First-principles data

## AgSrF4 (space group I4/mcm)
PBE results
total magnetic moment per atom: 0.00 μB/atom